Simulation summary

Within rSCAN, Sn5CdO6 in Pm (remark: doubtful: it includes the strain energy of another functional's geometry) is found to have a formation enthalpy of -1.4 eV atom⁻¹. Within DFT-PBE, Al1 Fe1 Hf1 in Amm2 is found to have a formation enthalpy of -0.4 eV atom⁻¹. Within PW91, Cr2WMoN4 in P3m1 (remark: doubtful: it includes the strain energy of another functional's geometry) is found to have a formation enthalpy of -0.4 eV atom⁻¹. Al1 O4 Ta1 in I-4m2 was studied in DFT (LDA), where its formation enthalpy equals -3.3 eV atom⁻¹.